Computed values

Formula	Space group	Case	Functional	Remark	Result
O vacancy with added H and OH near the interface of SiO2 on Si(001) (model 3)	-	0.4 Å into the a-SiO₂ from interface 1	DFT-HSE06	one site in one model; its depth differs with its charge	total spin magnetisation in charge state +2 0.00 Bohr magnetons
zirconium disilicide	#63	isolated 1.1 nm thick (001) slab, thickness of 6 atomic planes	PBEsol + non-self-consistent spin-orbit coupling on rescaled r²SCAN geometries	-	DOS at E_F 0.244 states/(eV atom)